crystal; space group; case; theory; remark; result
CoSn4; Ccce; (110) surface plane, 10.9 Å film; HSE06; doubtful: it includes the strain energy of another functional's geometry; surface energy 0.70 J/m2
ordered PtSe1.5Te0.5; P2/m; -; r²SCAN+rVV10; -; "lattice constant a 6.599 Å; lattice constant b 3.813 Å; lattice constant c 10.52 Å; density 9.469 g/cm³; mean distance to the nearest neighbour 2.545 Å; β of the conventional cell 90.77 °"
Mo2VSe6; Cm; freestanding sheet, 1 layer; rVV10; -; electron affinity 5.37 eV
CaOF; C2/m; O-site N (NO), 1 in 8; HSE06; -; substitution energy 3.17 eV
HfTaAu; P4/nmm; (100) surface, 5.1 Å film; mBEEF; doubtful: it includes the strain energy of another functional's geometry; surface energy 2.09 J/m2
MgCdHg4S6; Cm; -; LDA; -; calculated band gap 0.16 eV
ScMoC2; -; (11-20) film, about 8 Å thick (on the ordered crystal's own axes), with Lu for the outermost Sc; r2SCAN; -; "density of states within about 0.2 eV of the Fermi level 0.260 states/eV per atom; spin polarisation near the Fermi level 46.27 %; largest spin moment on one atom 0.576 μB"
A15 Ti3Ir; Pm-3n; Ta substituting for Ti, 1 in 24; r²SCAN+rVV10; -; substitution energy 0.06 eV
Ti2CoNiSi2; Pmc21; -; r2SCAN; -; "lattice constant a 3.646 Å; lattice constant b 6.916 Å; lattice constant c 6.122 Å; density 5.799 g/cm³; mean distance to the nearest neighbour 2.378 Å; shortest distance between two atoms 2.258 Å"
SrRhCoAs2; I-4m2; (100) surface plane, 3.9 Å film; HSE06; -; "density of states within about 0.2 eV of the Fermi level 0.250 states/eV per atom; spin polarisation near the Fermi level 38.43 %; largest spin moment on one atom 1.976 μB"
YAu2Al2; I4/mmm; neutral O interstitial defect (O_{i}), 25-atom cell, from the pure elements; MACE-MPA-0 (machine-learned potential); -; formation energy -2.86 eV
NaCl-type tin selenide; -; Sn-site Pb (PbSn), 1 in 16; r²SCAN+rVV10+SOC; -; substitution energy -0.25 eV
AuAl7; Fm-3m; Al-site In (InAl) (next to 12 Al), 1 in 56; r2SCAN; -; substitution energy 0.99 eV
B2 IrAl; Pm-3m; Li substituting for Ir, 1 in 16; PBEsol; -; substitution energy 0.70 eV
Ti5RhCo4; P4/mmm; -; PBEsol; -; "lattice constant a 2.926 Å; lattice constant c 15.25 Å; density 7.352 g/cm³; mean distance to the nearest neighbour 2.557 Å; shortest distance between two atoms 2.541 Å"
double perovskite MgLa2GeO6; -; La-site Ba (BaLa), 1 in 6; mTASK; -; "net spin moment of the cell 1 μB; largest spin moment on one atom 0.184 μB"
TiNbFe4; F-43m; Fe-site Co (CoFe), 1 in 16; r2SCAN; doubtful; "density of states within about 0.4 eV of the Fermi level 0.957 states/eV per atom; spin polarisation near the Fermi level -0.56 %; net spin moment of the cell 28.59 μB; largest spin moment on one atom 2.488 μB"
CrIr5; Amm2; neutral Ir vacancy (VIr) (site 2 of 5), 36-atom cell; PBEsol; -; density of states within about 0.4 eV of the Fermi level 0.923 states/eV per atom
CdSnS2; P63mc; (10-10) surface plane, 14.1 Å film; PBEsol; doubtful: the cells may differ in a second way, such as a distortion that only some of them made, so their differences needn't come from the stated change; electron affinity 3.94 eV
Ga2AlP3; Cm; neutral P vacancy (VP) (site 4 of 6), 36-atom cell; r2SCAN; -; "mean outward shift of the defect site's first shell of neighbours -0.169 Å; largest shift of a host atom 0.291 Å"
LaY5As6; C2/m; neutral He interstitial defect (He_{i}), 36-atom cell, from the pure elements; r2SCAN; -; formation energy 1.65 eV
RuCo3CuAl3; P4mm; neutral Ru-on-Al antisite (next to 8 Al, 4 Co, 1 Cu and 1 Ru), 32-atom cell; r²SCAN+rVV10; -; "density of states within about 0.4 eV of the Fermi level 0.559 states/eV per atom; spin polarisation near the Fermi level -44.37 %; net spin moment of the cell 19.86 μB; largest spin moment on one atom 1.982 μB"
Ru2Co5; -; (0001) slab, about 14 Å thick ({111} on the underlying cubic axes), with Fe for the outermost Ru; r2SCAN; -; calculated band gap 0.00 eV
Pd2Au6Al; -; (100) film, about 14 Å thick (on the ordered crystal's own axes), with Ag for the outermost Au; AM05; -; work function 4.38 eV
AuCu2Zn; P4/mmm; Li substituting for Zn, 1 in 8; r²SCAN+SOC; -; substitution energy -0.33 eV
ordered Sn0.75Ge0.25Se; P2/c; (110) surface plane, 10.5 Å film; r2SCAN; doubtful: it includes the strain energy of another functional's geometry; surface energy 0.15 J/m2
Mg2AgAlTe4; I-42m; Al-site Zn (ZnAl), 1 in 5; r²SCAN+rVV10; -; substitution energy 1.27 eV
Nb2Ir2In; P4/mbm; -; PBEsol+DMFT; -; "largest lasting moment of a d shell in the paramagnet 0.081 μB; largest instantaneous moment of a d shell 1.720 μB; mass enhancement of the quasiparticles 1.069"
Sr2GeN2; Cmce; (110) surface, 4.8 Å film; HSE06; -; calculated band gap 1.73 eV
RhCo5Ni; R3m; -; PBEsol; -; formation energy 0.07 eV/atom
Cs2BaCd2O4; C2/m; (010) surface plane, 4.0 Å film; HSE06; -; calculated smallest direct gap 2.701 eV
Ba2Au4AgSi3; C222; Si-site As (AsSi) (5-fold site), 1 in 9; r²SCAN+SOC; -; density of states within about 0.4 eV of the Fermi level 0.351 states/eV per atom